DFT results

compound & case & theory & remark & thermochemical threshold at 0 K [eV] \\
\hline
the gas-phase dissociative ionization e⁻ + ClCN → CN⁺ + Cl + 2 e⁻ & parent molecule: cyanogen chloride & ωB97M-V//ωB97X-D3(BJ) & - & 18.48 \\
the gas-phase dissociative ionization e⁻ + NiPr → CH3CHN⁺ (rearranged) + CH3 + 2 e⁻ & parent molecule: isopropylnitrene & ωB97M-V//ωB97X-D3(BJ) & not checked against measurements & 7.28 \\
the gas-phase dissociative electron attachment e⁻ + MgCpH → MgCp + H⁻ & - & B2GP-PLYP-D3(BJ)//ωB97X-D3(BJ) & not checked against measurements & 2.42 \\
H-loss channel giving CF$_{3}$CFCH⁻ in DEA to gaseous CF$_{3}$CF=CH$_{2}$ & parent molecule: 2,3,3,3-tetrafluoropropene & ωB97M-V//ωB97X-D3(BJ) & not checked against measurements & 2.60 \\
gas-phase electron–PH(NH$_{2}$) collision process yielding the P(NH$_{2}$)⁺ fragment ion, a neutral H atom and 2 free electrons & - & B2GP-PLYP-D3(BJ)//ωB97X-D3(BJ) & not checked against measurements; a structure keeps a stray imaginary mode & 10.60 \\
the gas-phase dissociative electron attachment e⁻ + NiCl(NH2) → Ni(NH2)⁻ + Cl & - & ωB97M-V//ωB97X-D3(BJ) & not checked against measurements; a ground state's spin is unsure & 3.51 \\
gas-phase reaction e + InHCl$_{2}$ → InCl$_{2}$ + H⁺ + 2e & - & CCSD(T)//ωB97X-D3(BJ) & not checked against measurements & 16.48 \\
electron-impact ion-pair formation from gas-phase SiFBr$_{2}$I giving SiBr$_{2}$I⁺ and F⁻ & - & PBE0-D3(BJ)//ωB97X-D3(BJ) & not checked against measurements & 10.35 \\
dissociative electron capture by As(SH)$_{2}$ in the gas phase giving As(SH) + SH⁻ & - & PBE0-D3(BJ)//ωB97X-D3(BJ) & not checked against measurements & 0.40 \\
gas-phase reaction e + CHCl$_{2}$Br → CHClBr + Cl⁺ + 2e & - & B2GP-PLYP-D3(BJ)//ωB97X-D3(BJ) & this method's mean absolute error is over its lab check's limit & 15.97 \\
the gas-phase ion-pair formation e⁻ + SiH(NH2)2 → Si(NH2)2⁺ + H⁻ + e⁻ & - & r²SCAN-D4//ωB97X-D3(BJ) & not checked against measurements & 9.20 \\
electron-impact fragmentation of C$_{2}$H$_{3}$Cl gas into the positive ion CHCl⁺ and the negative ion CH$_{2}$⁻ & parent molecule: chloroethylene & B2GP-PLYP-D3(BJ)//ωB97X-D3(BJ) & not checked against measurements & 15.50 \\
gas-phase dissociative ionization e⁻ + Hf(NMe2)(OEt) → Hf(NMe2)⁺ + OEt + 2 e⁻ & - & r²SCAN-D4//ωB97X-D3(BJ) & not checked against measurements; a structure keeps a stray imaginary mode & 10.73 \\
dissociative ionization of gaseous Al(OH$_{2}$) to Al + H$_{2}$O⁺ + 2 e⁻ by electron impact & - & r²SCAN-D4//ωB97X-D3(BJ) & not checked against measurements; a structure keeps a stray imaginary mode; the neutral has a lower form & 12.72 \\
the gas-phase ion-pair formation e⁻ + TaO2I → TaO2⁺ + I⁻ + e⁻ & - & r²SCAN-D4//ωB97X-D3(BJ) & not checked against measurements & 8.93 \\
gas-phase dissociative ionization e⁻ + AlMe2(dmp) → AlMe(dmp)⁺ + CH3 + 2 e⁻ & dmp: 3-dimethylaminopropyl & ωB97M-V//ωB97X-D3(BJ) & not checked against measurements & 8.32 \\